r²SCAN gives Zr3TlC2 (P63/mmc, No. 194) an E_form of -0.9 eV/atom.
r2SCAN+rVV10 predicts that CaLaO2(O2) (Cm) (remark: the magnetic order is undecided) has a magnetic moment per atom of 0.2 Bohr magnetons per atom.
r²SCAN gives Sr3Rh2O7 (I4/mmm, No. 139) (remark: the magnetic order is undecided) a largest local moment of 0.58 μB, a spontaneous magnetization of 0.16 T, an absolute spin polarisation at the Fermi level of 91 % and a ferromagnetic stabilization energy relative to the lowest competing magnetic order of 0.0 meV per magnetic atom.
r²SCAN predicts that NiRh2S4 (C2/m) has a largest local moment of 1.20 μB, a spontaneous magnetization of 0.00 T, an absolute spin polarisation at the Fermi level of 0.00 % and a ferromagnetic stabilization energy relative to the lowest competing magnetic order of -82 meV per magnetic atom.
r²SCAN gives In2Nb3S6 (P-62m, No. 189) a density of 4.56 g cm⁻³, an energy relative to competing phases of 87 meV per atom, an atomisation energy per atom of 4.83 eV/atom and an electronic density of states at the Fermi level N(E_F) of 0.57 per eV per atom.
the RPA on a reaction (on r2SCAN's orbitals) gives LiAs (P21/c, No. 14) a ΔE for As(s) release (RPA) of 0.04 eV per As atom.
r²SCAN gives NaZr2Te4 (P2/m, No. 10) an E_form of -1.1 eV/atom.
G₀W₀@r2SCAN predicts that Ag4Hg3Sn2Se9 (P1, No. 1) has a calculated smallest vertical QP gap minus fundamental QP gap (G₀W₀ without e–h interaction) of 0.00 eV.
PBEsol+DMFT at 600 K gives K3V3O8 (P-3m1, No. 164) a smaller of the magnetic-ion shares of the valence and conduction band edge states in DMFT, taken as 0 when no gap exists or a wide band sets it of 74 %.
r²SCAN predicts that Ba5La3S8 (R-3m) has a modulus of rigidity of 32 GPa and an elastic modulus (E) of 81 GPa.
r²SCAN gives the (211) surface of Li2MgSi (P-43m) (remark: may be polar) a surface energy γ of 0.9 J/m².
DD-r2SCANH with spin-orbit coupling predicts that Al2Se2S (Cc, No. 9) has an E_g^dir − E_g (DD-r2SCANH) of 0.00 eV.
r²SCAN gives NaLiV2O6 (C2/c, No. 15) an incompressibility of 39 GPa.
linear response in r2SCAN gives tetragonal Nb4N3 a λ_ep (r2SCAN) of 0.88.
PBEsol+DMFT at 600 K with a fixed double counting, paramagnetic gives Sc3Ni6Ge2 (Im-3m, No. 229) a band gap of the paramagnetic state from DMFT of 0.0 eV, a correlation-induced mass enhancement calculated with DMFT of 1.22, a Sommerfeld parameter γ per f.u. in dynamical mean-field theory (DMFT) of 21.5 mJ/(mol K²), a maximum instantaneous local moment along a single axis (DMFT) of 1.00 μB and a largest long-time local moment (z component, paramagnetic DMFT) of 0.06 μB.
r²SCAN predicts that MnFe4(013) (Fmmm, No. 69) has a work function Φ of 3.8 eV.